Simulation summary

Q: What does r2SCAN+rVV10 give for IrBaSi [P4/nmm]?
A: The exfoliation energy (E_exf) is 39.4 meV Å⁻², the per-atom exfoliation energy is 111 meV per atom, the monolayer DOS at EF is 1.00 per eV per atom, the work function of the layer is 2.48 eV and the geometric thickness of one layer (without vdW radii) is 5.65 Å.

Task: estimate the r2SCAN+rVV10 result for hafnium(IV) sulfide [R-3m].
Answer: exfoliation energy (E_exf) 17.1 meV Å⁻², per-atom exfoliation energy 65 meV per atom and exfoliation energy for a more favorable stacking order 18.0 meV Å⁻²

Task: estimate the r2SCAN+rVV10 result for diarsenic triselenide [P2_1/m].
Answer: exfoliation energy (E_exf) 19.2 meV Å⁻², per-atom exfoliation energy 48 meV per atom, single-layer ionization energy (IE) 5.52 eV and electron affinity of an isolated layer 4.50 eV

Q: What does r2SCAN+U+rVV10 give for NiSnBr6 [P-31c]?
A: The exfoliation energy (E_exf) is 13.0 meV Å⁻², the per-atom exfoliation energy is 60 meV per atom and the single-layer ionization energy (IE) is 7.27 eV.

Q: What does r2SCAN+rVV10 give for ordered SnSe1.5S0.5 [R-3m]?
A: The exfoliation energy (E_exf) is 15.5 meV Å⁻², the per-atom exfoliation energy is 64 meV per atom and the exfoliation energy for a more favorable stacking order is 16.7 meV Å⁻².

Q: What does r2SCAN+rVV10 give for BaSbSe2F [P-1]?
A: The exfoliation energy (E_exf) is 20.8 meV Å⁻², the per-atom exfoliation energy is 41 meV per atom and the single-layer ionization energy (IE) is 5.76 eV.

Q: What does r2SCAN+rVV10 give for C4H8AgNO2S [P212121]?
A: The exfoliation energy (E_exf) is 21.5 meV Å⁻², the per-atom exfoliation energy is 35 meV per atom, the vacuum potential jump across the isolated layer is 0.33 eV, the geometric thickness of one layer (without vdW radii) is 5.11 Å and the layer-to-layer distance in the crystal is 5.69 Å.

Q: What does r2SCAN+rVV10 give for GePSe [Pnna]?
A: The exfoliation energy (E_exf) is 17.0 meV Å⁻², the per-atom exfoliation energy is 70 meV per atom, the single-layer ionization energy (IE) is 5.96 eV and the electron affinity of an isolated layer is 3.89 eV.